DFT results

orthorhombic CdMgSSe (space group Pmm2, No. 25) ((010) plane strained biaxially by +0.8%) was studied in TPSS, where its computed minimum direct band gap equals 1.854 eV.

trigonal AlIn3P2As2 (space group P3m1, No. 156) (-3% strain applied along the [1-100] axis) was studied in GGA-PBEsol, where its computed minimum direct band gap equals 0.216 eV.